Computed values

crystal	space group	functional	minimum optical phonon frequency ω$_{min}$ at the Γ point (imaginary modes negative) [cm^-1]
tetragonal Cs$_2$GeCl$_5$Br	#107	MACE-MPA-0 (machine-learned potential)	35.21
Ca2Mg2Cu	R-3m	PBEsol	79.21
trigonal Sc$_2$MnRh$_3$	#164	r2SCAN	143.1
tetragonal V$_3$PdCu	#107	PBEsol	136.1
orthorhombic ScHfAg	#62	PBEsol	51.67
tetragonal BaAuZnGa$_2$	#119	PET-OMat-S (machine-learned potential)	26.64
ScVO3	R-3	PBEsol	185.2
rhombohedral Ca$_4$Pd$_2$Au	#166	PET-MAD-S 1.6 (machine-learned potential)	55.39